Simulation summary

crystal	system	theory	remark	EB(Zr 3d5/2) (adsorbate-free surface E_vac = 0, calibrated to one experimental line) [eV]
ZrO2(-111) (monoclinic, hydroxylated, bridging OH at 4.5 nm⁻²)	surface Zr atom (bonded to 6 O, and to O of the adsorbate; 1.3 Å below the adsorbate-free surface's top heavy atom) beside the adsorbed product of the step O-Zr(NMe2)3* + H2O → O-Zr(NMe2)2(OH)* + HNMe2 (earlier: Zr(NMe2)4 binds at O-H and loses NMe2 as HNMe2), 0.75 nm⁻² coverage	r2SCAN ΔSCF on r2SCAN+rVV10 geometries	its lab check passed, but had no case like this; its calibration, in a metal, may not carry over; the product may have lower forms; less sure for a transition metal in a compound	186.38